{"compound": "LiHfCoGe", "space_group": "F-43m", "method": "HSE06 hybrid DFT", "mean electron mass [electron masses]": 0.85}
{"compound": "C16H12O2", "space_group": "P21/c", "method": "rVV10", "remark": "doubtful", "mean electron mass [electron masses]": 4.05}
{"compound": "RbHg2ScTe4", "space_group": "I222", "method": "DFT-LDA", "mean electron mass [electron masses]": 0.44}
{"compound": "C3H8ClNO4", "space_group": "P21/c", "method": "r2SCAN+D3(BJ)-ATM", "mean electron mass [electron masses]": 1.20}
{"compound": "Zn2HgP6F6", "space_group": "C2/m", "method": "r2SCAN meta-GGA", "mean electron mass [electron masses]": 0.34}
{"compound": "Si3C4", "space_group": "C2/m", "system": "under +3% shear between [100] and [010]", "method": "HSE06 hybrid DFT", "mean electron mass [electron masses]": 0.37}
{"compound": "BaSbO3", "space_group": "C2/m", "system": "uniaxial [001] strain of +2.25%", "method": "HSE06 hybrid DFT", "mean electron mass [electron masses]": 0.27}
{"compound": "SnS2", "space_group": "Fd-3m", "method": "PBEsol+D3(BJ)", "mean electron mass [electron masses]": 0.36}
{"compound": "InPO4", "space_group": "P6222", "method": "WC", "mean electron mass [electron masses]": 0.50}
{"compound": "Li5HF4", "space_group": "C2/m", "method": "DFT (PBEsol)", "mean electron mass [electron masses]": 1.32}
{"compound": "GeC (germanium carbide)", "space_group": "R3m", "method": "GFN1-xTB (tight binding)", "mean electron mass [electron masses]": 0.36}
{"compound": "CdMg4SeTe4", "space_group": "Imm2", "method": "HSE06 hybrid DFT", "mean electron mass [electron masses]": 0.19}
{"compound": "C2HgN2Se2", "space_group": "C2/m", "system": "pressurized to 2 GPa", "method": "HSE06+D3", "mean electron mass [electron masses]": 0.70}
{"compound": "CFN", "space_group": "Imm2", "method": "HSE06+D3", "mean electron mass [electron masses]": 0.77}
{"compound": "Hf2N2O", "space_group": "C2/m", "system": "(001)-plane biaxial strain: +2%, cell clamped out of plane", "method": "DFT (PBEsol)", "mean electron mass [electron masses]": 1.13}
{"compound": "RbMg4Sb3", "space_group": "P4/mmm", "system": "uniaxial [001] strain of -1%", "method": "mTASK", "mean electron mass [electron masses]": 0.40}
{"compound": "SrMoTeO6", "space_group": "P312", "system": "in the SrMnTeO6 lattice", "method": "MS-PBEl", "mean electron mass [electron masses]": 2.62}
{"compound": "Mg7S5Se2", "space_group": "R-3m", "system": "(0001)-plane biaxial strain: -2.4%, cell clamped out of plane", "method": "r2SCAN meta-GGA", "mean electron mass [electron masses]": 0.34}
{"compound": "K2MnCl4Br2", "space_group": "I4/mmm", "system": "uniaxial [001] strain of -1.2%", "method": "r2SCAN meta-GGA", "mean electron mass [electron masses]": 0.63}
{"compound": "Li2MgSiS4", "space_group": "I-4", "system": "ε_biax = -1% in the (001) plane", "method": "r2SCAN meta-GGA", "mean electron mass [electron masses]": 0.49}
{"compound": "BaCdTiSe4", "space_group": "P21/m", "method": "r2SCAN meta-GGA", "remark": "doubtful", "mean electron mass [electron masses]": 1.68}
{"compound": "Cd4PbS3Te2", "space_group": "Cm", "method": "r2SCAN meta-GGA", "mean electron mass [electron masses]": 0.47}
{"compound": "PbCdZnSe3", "space_group": "P3m1", "method": "TASK", "mean electron mass [electron masses]": 0.74}
{"compound": "GeBiTe3", "space_group": "R-3", "method": "r2SCAN+D3(BJ)", "mean electron mass [electron masses]": 0.12}